Simulation summary

r²SCAN gives Ba2TlTaO6 [Fm-3m, #225] (-0.8% uniaxial strain along [001]) a volume of 14.9 Å³/atom.

rSCAN predicts that Sc2InN3 [P-3m1, #164] (+1% uniaxial strain along [0001]) has a volume of 11.9 Å³/atom.